AlH2(CH3) adsorbed on Al/Cu-terminated θ-CuAl2(101) by r²SCAN+rVV10//rev-vdW-DF2 (remark: the same calculation in rev-vdW-DF2 missed its lab check) -> adsorption energy (negative values indicate binding) -1.84 eV, formation energy referenced to solid Al and gas-phase CH4 and H2 -0.09 eV
cubic ordered Mg0.125Zn0.875Se [F-43m, cubic], B(i) defect, chemically ordered alloy by DD-RSH-CAM (remark: a lower state may be missing; this method missed its lab check) -> (0/+) defect level above the top of the valence band 2.34 eV, donor ionization energy (0/+) 0.86 eV, acceptor ionization energy (−/0) 2.75 eV, (−/0) defect level below the bottom of the conduction band 0.45 eV
splitting of adsorbed O2 into 2 oxygen adatoms on the (211) surface of rhodium precovered with 1.7 ethylcyclopentadienyl ligands per square nanometer, supercell area of 1.78 nm² by RPBE//rev-vdW-DF2 (remark: not checked against measurements; it may split as it lands) -> reaction energy with each species adsorbed separately -2.63 eV
detachment of the C(CHCH3)CHCHCHCHCH ring from Mo(cyclo[C(CHCH3)CHCHCHCHCH])* on Mo(110), with both the ring and Mo remaining adsorbed by harmonic transition-state theory on optB88-vdW//rev-vdW-DF2 (remark: the same calculation in rev-vdW-DF2 missed its lab check on barriers; an adsorbate's ring lies on the surface, and has nearly left its metal; close to its periodic image, so may depend on the cell's size) -> log10(k1/s⁻¹), forward step, T = 200 °C 8.0, log10(k1/s⁻¹), forward step, T = 300 °C 8.9, log10(k1/s⁻¹), forward step, T = 400 °C 9.6
solution-phase reaction H2O + GeF3(NH2) → NH3 + GeF3(OH) (solvent: water), in pure water, 1 M undissociated molecules, continuum solvation only by r²SCAN-D4/SMD//B3LYP-D4 (remark: checked against only a few measurements) -> reaction free energy at 25 °C -6.4 kJ mol⁻¹
In-Ga-O in the amorphous phase (In:Ga at. ratio 1:5), O atom (bonded to 1 In and 3 Ga at 1.92 to 2.27 Å), defect-free quenched configuration #7 by HSE06 on r²SCAN geometries (remark: such values missed their lab check; a learned potential made the glass) -> ¹⁷O QCC (C_Q) -1.96 MHz
cubic CoSi [P2_13, cubic], randomly placed interstitial N atoms, 3.1 defects per 100 lattice sites, initialized ferromagnetically by PBEsol -> RMS atomic displacement from lattice sites 0.12 Å, largest principal lattice strain in any cell vs. the perfect crystal at the same volume (±2 points) 0.7 %, average CN (interstitial–Si) 2, average CN (interstitial–Co) 2.7
TiSi [Pnma], Mn on Si's site by r²SCAN -> Bader charge on Mn -0.76 e, local magnetic moment on Mn 2.89 μB, defect relaxation volume 3.6 Å3, shortest manganese-silicon distance 2.37 Å, shortest manganese-titanium distance 2.57 Å
unmodified NiAl (110) surface, ordered monolayer of the carboxylic acid C3H6O2 (R-COOH → RCOO* + ½ H2, R = ethyl) by r²SCAN+rVV10 on rev-vdW-DF2 geometries (remark: not checked against measurements; a small difference, which magnifies errors) -> differential reaction energy per molecule from 3.46 to 4.33 molecules/nm² (negative = favorable) -1.6 eV
hydroxylated hexagonal La2O3(0001) surface at a coverage of 10.0 OH nm⁻², W atom (in F5W; bonded to 5 F, and to 2 O of the surface) of the adsorbed product of the step O-H* + WF6 → O-WF5* + HF, surface coverage 0.83 nm⁻² by r²SCAN ΔSCF on r²SCAN+rVV10 geometries (remark: not checked against measurements; one of several forms of this termination; the surface is metastable, as it has a lower form; the product may have lower forms; a little less sure, as it converged slowly; less sure for a transition metal in a compound) -> XPS chemical shift of W 4f7/2 vs. W bonded to 6 F in WF6(g) -6.24 eV, screening term in ΔEB(W 4f7/2) relative to W bound to 6 F in WF6(g) -1.99 eV
cubic diamond (C), Pt(C) defect, spin magnetic moments of 1 and 0 μB in charge states +1 and 0, respectively by HSE06 (remark: the spin is unsure) -> (0/+) defect level above the top of the valence band 2.43 eV, donor ionization energy (0/+) 2.87 eV
In-Ga-O in the amorphous phase (In:Ga at. ratio 1:1), Ga atom (bonded to 5 O at 1.85 to 2.06 Å), defect-free quenched configuration #8 by HSE06 on r²SCAN geometries (remark: such values missed their lab check; a learned potential made the glass) -> ⁷¹Ga quadrupolar coupling constant C_Q 10.4 MHz
amorphous-phase ZrSiO4, reaction Si-O + NH3 → Si-NH2 + H-O of one molecule with one Si-O bond, lowest value found among bonds of this type by r²SCAN on r²SCAN+rVV10 geometries (remark: the same calculation in r2SCAN+rVV10 missed its lab check on reaction energies; a learned potential made the glass; the search is unsure in glasses with a metal) -> net reaction energy E_rxn (reference: molecule in vacuum and empty glass matrix, negative values favorable) -0.76 eV
the aqueous cleavage of the Ge-Si bond of Ge(SiH3)(OH)2-SiH3 (a cluster model of SiGe) by HF, 2 further explicit waters, etchant at 1 mol/L, direct path with no adduct by PBE0-D3(BJ)/SMD//B3LYP-D4 (remark: this method missed its lab check) -> Gibbs free energy of association of the separated reactants into the reactant complex at 25 °C 16.4 kJ mol⁻¹, Gibbs energy of the first transition state relative to the separated reactants (Ge-F forms, Ge-Si breaks and 2 H transfers, 25 °C) 157.2 kJ/mol, Gibbs energy with respect to the infinitely separated reactants of the intermediate with the bond cleaved and a new group attached to the centre at 25 °C 142.2 kJ mol⁻¹, Gibbs free energy change from the isolated reactants to the second transition state (involving 2 H transfers) at 25 °C 141.3 kJ mol⁻¹, relative free energy of the product complex (PC) at 25 °C, with the sum of the isolated reactants set to zero -5.3 kJ mol⁻¹
N/F anion-site codoped P21/c monoclinic Hf0.5Zr0.5O2 at 3.12% and 3.12% of anion sites respectively, fully relaxed Hf16Zr16O60N2F2 supercell, one special quasi-random structure by PBEsol (remark: not checked against measurements) -> shortest edge length of the pseudo-cubic unit cell 5.130 Å, pseudocubic lattice parameter bpc, with apc ≤ bpc ≤ cpc 5.187 Å, long-axis lattice parameter of the pseudocubic cell 5.298 Å
the reaction SiH2I2* → SiH2I* + I* on Si-terminated tetragonal MoSi2(112) precovered with 8.1 Cl per nm², 1.24 nm² cell by harmonic transition-state theory on RPBE//rev-vdW-DF2 (remark: the surface itself rearranges; the layer rearranges into a higher form than its reference, and a lower one may exist; the layer rearranges into a lower form than its reference; the layer has a lower arrangement that the search missed; may include a further rebuilding of the surface; the barrier may be too low, as DFT didn't follow the whole path) -> lg(k_rev/s⁻¹) at 300 °C, site-normalised, unit coverages 8.7
reaction AlH(CH3)2* → AlH(CH3)* + CH3* on Al-terminated γ-TiAl(110) precovered with 7.3 I per nm², supercell area of 1.37 nm² by harmonic transition-state theory on optB88-vdW//rev-vdW-DF2 (remark: the same calculation in rev-vdW-DF2 missed its lab check on clean surfaces' barriers; the surface itself rearranges; the layer rearranges into a lower form than its reference; an adsorbed state may be short-lived; the layer has a lower arrangement that the search missed; the barrier may be too high, as the path starts above the reactants' lowest state; counts from the reactant's rearranged layer; the top may be too high, as its layer is in a higher form than the reactant's; the search may have missed a lower arrangement of the layer; may include a further rebuilding of the surface; no saddle was found on the path) -> log10(k1/s⁻¹), forward step, T = 200 °C -2.4, log10(k1/s⁻¹), forward step, T = 300 °C 0.4, log10(k1/s⁻¹), forward step, T = 400 °C 2.4
hydroxylated α-Al2O3(0001), with 15.3 bridging OH per nm², band of the antisymmetric deformation of CH3 bonded to Al (4 modes per cell) at the reacting site after the step O-SiMe3* + AlMe3 → O-AlMe2* + SiMe4 (earlier: SiMe3(NMe2) binds at O-H and loses NMe2 as HNMe2), 1.4 nm² cell by PBEsol (remark: not checked against measurements; the product may have lower forms; rough, from few k-points) -> infrared band strength per cell, summed over the two in-plane axes 2.8 km/mol
6-cation-layer (0001) free-standing slab of La2O3 in the hexagonal P-3m1 phase, indexed on a 3.9 × 3.9 × 6.1 Å cell, 2×2 cell, bare, doped with 1 Hf for La and 1 N for O per 53 Å² cell, dopants in the middle layers by PBEsol on r²SCAN+rVV10 geometries (remark: not checked against measurements) -> solution energy (taking up monoclinic HfO2 and NH3 and giving off hexagonal La2O3 and H2O) 3.442 eV per Hf, absolute change in vacuum-level offset upon doping 0.29 eV
reaction SiCl2OC(CH3)(CHC(CH3)(O))* → SiClOC(CH3)(CHC(CH3)(O))* + Cl* on Sc/Si-terminated ScSi(010) (axes c < a < b) by optB88-vdW//rev-vdW-DF2 (remark: the same calculation in rev-vdW-DF2 missed its lab check) -> activation energy (Ea) relative to the adsorbed reactant state 0.08 eV
amorphous In-Ga oxide (In:Ga = 3:1), O atom (bonded to 3 In and 1 Ga at 2.04 to 2.40 Å), defect-free, quenched sample 5 by HSE06 on r²SCAN geometries (remark: such values missed their lab check; a learned potential made the glass) -> ¹⁷O QCC (C_Q) -2.67 MHz
Ga-Zn-O in the amorphous phase (Ga:Zn at. ratio 1:2), O atom (neighbours Zn at 1.94 Å (which has 4 O), Ga at 1.95 Å (5 O), Zn at 2.00 Å (5 O), Zn at 2.06 Å (5 O)), defect-free, melt-quenched sample 3, broadened by 1 eV, energy scale aligned to the experimental peak of ZnO by LAK with a full core hole on r²SCAN geometries (remark: not checked against measurements; a learned potential made the glass) -> oxygen K-edge photoabsorption cross section at peak 1 of 2 1.18 Mb, oxygen K-edge photoabsorption cross section at peak 2 of 2 0.73 Mb
clean rutile SnO2 (110) surface, ordered monolayer of the carboxylic acid C7H6O2 (R-COOH → RCOO* + H*, R = phenyl, H* on a surface anion), packing density 4.66 molecules/nm², 2 per supercell by rev-vdW-DF2 (remark: sensitive to the slab's thickness) -> mean number of surface anchoring bonds 1 per molecule, mean bond length between adsorbate O and surface Sn 2.10 Å
H-terminated Si(100)-(2×1) with one H per dimer atom, reaction Si-H* + PCl3 → Si-PCl2* + HCl (ligand exchange on a hydrogen-ended surface), cell area 1.18 nm² by transition-state theory on HSE06-D3(BJ)//r²SCAN+rVV10 with a ωB97M-V cluster correction (remark: not checked against measurements; a lower path may exist) -> log10 of the gas-surface reaction rate per available site (s⁻¹) at a reactant partial pressure of 1 Torr and 100 °C -25.1, log10 of the gas-surface reaction rate per available site (s⁻¹) at a reactant partial pressure of 1 Torr and 200 °C -19.4, log10 of the gas-surface reaction rate per available site (s⁻¹) at a reactant partial pressure of 1 Torr and 300 °C -15.7, log10 of the gas-surface reaction rate per available site (s⁻¹) at a reactant partial pressure of 1 Torr and 400 °C -13.0, log10 surface reaction rate constant (s⁻¹, from the adsorbed state, 100 °C) -18.6, log10 surface reaction rate constant (s⁻¹, from the adsorbed state, 200 °C) -12.0